[RPBE] a single W adatom on one layer of pseudomorphic Mo on Ru(0001) (remark: not checked against measurements; the added element's arrangement is assumed): hopping barrier along the easiest diffusion direction = 0.296 eV